Calculated properties

ScAgSe2 [C2/m] was studied in DFT-HSE06, where its density equals 5.407 g/cm³, its mean distance to the nearest neighbour equals 2.644 Å, its lattice constant a equals 15.52 Å, its lattice constant b equals 3.971 Å, its lattice constant c equals 6.817 Å and its β of the conventional cell equals 114.6 °. In experiments on ScAgSe2 (orthorhombic, AgErSe2 type, P212121), the density is 5.33 g/cm³ (X-ray density).
MgCdZn5Te7 [R3m] was studied in DFT-HSE06, where its density equals 5.271 g/cm³, its mean distance to the nearest neighbour equals 2.688 Å, its lattice constant a equals 4.410 Å, its lattice constant c equals 76.12 Å and its mean distance from the Te site to its 4 nearest neighbours equals 2.708 Å.